{"compound": "AlGaAs2 on GaAs at +0% strain, anion first", "method": "PBEsol", "size of the barrier's strain [%]": 0.132}
{"compound": "SrAgSF", "space_group": "#129", "method": "r2SCAN", "net moment [μB per atom]": 0.00}
{"compound": "LaPdSi2", "space_group": "#63", "method": "PBE", "density [g/cm³]": 6.31, "energy above competing phases [meV/atom]": 16, "cohesive energy [eV/atom]": 5.13, "states at Fermi level [per eV per atom]": 0.44}
{"compound": "ThNH", "space_group": "R-3m", "method": "r2SCAN+rVV10", "density [g/cm³]": 9.06, "energy above competing phases [meV/atom]": 25, "cohesive energy [eV/atom]": 5.96}
{"compound": "dimerized surface with H2N–Si–Si(NH)–Cl units at an applied strain of +1.5%", "method": "PBE", "strain and crowding energy [eV per dimer]": 0.94, "ionisation energy [eV]": 4.67}
{"compound": "Sm2SeF4", "space_group": "#166", "method": "r2SCAN", "remark": "4f levels left out", "calculated least direct gap [eV]": 3.79}
{"compound": "La2MgGe2", "space_group": "#127", "method": "r2SCAN", "density [g/cm³]": 5.68, "energy above competing phases [meV/atom]": -24, "cohesive energy [eV/atom]": 4.32, "states at Fermi level [per eV per atom]": 0.34}
{"compound": "thallous fluoride", "space_group": "#129", "method": "r2SCAN+rVV10", "net moment [μB per atom]": 0.00}
{"compound": "BaPtAl(210)", "space_group": "#198", "method": "r2SCAN", "surface energy [J/m²]": 0.79}
{"compound": "Pb3ZnSnGe4O14", "space_group": "#5", "method": "r2SCAN", "net moment [μB per atom]": 0.00}
{"compound": "Al(100) homoepitaxy at 270 K and a deposition rate of 0.17 ML/s", "method": "PBE barriers and bonds in kinetic Monte Carlo", "log10 of the islands per cm²": 12.64, "seed left bare at 1 ML [%]": 3.10}
{"compound": "WS2–50% WSe2 solid solution with 10^19.6 cm⁻³ Nb doping, grown at 475 °C (anion share 0.7)", "method": "VASP (PBEsol with hybrid band edges)", "log10 of the holes per cm³": 18.58, "acceptor level [eV]": 0.163, "log10 of the solubility per cm³": 20.18, "supersaturation [eV]": -0.191}
{"compound": "silicon containing 10^17.5 B atoms/cm³ and 10^20 Sn atoms/cm³ as grown in a 10^−6 bar hydrogen ambient at 1200 °C", "method": "VASP (PBEsol)", "log10 of the holes per cm³": 17.47, "acceptor level [eV]": 0.0263, "log10 of the compensating charge per cm³": 12.99, "supersaturation [eV]": -0.153}
{"compound": "AlB", "space_group": "#164", "method": "r2SCAN", "volume [Å³ per atom]": 10.6}
{"compound": "PbCuI3", "space_group": "P63mc", "method": "r2SCAN+rVV10", "net moment [μB per atom]": 0.00}
{"compound": "V6Au4Al2C3(0001)", "space_group": "#166", "method": "r2SCAN", "work function [eV]": 4.89}